DFT results

1. 2H-AlN, Ti-on-Al substitution neighboring a Zr-on-Al substitution, charge +1, spin 1/2, about Cs symmetry, nucleus: Al with 4 N at 1.88 to 1.93 Å, 3.0 Å from the atom with the most spin: PBEsol on HSE06 geometries (remark: the isotropic part lacks core polarization) isotropic ²⁷Al HFCC 26.1 MHz, ²⁷Al dipolar hyperfine coupling b (A$_{∥}$ = a$_{iso}$ + 2b) 0.97 MHz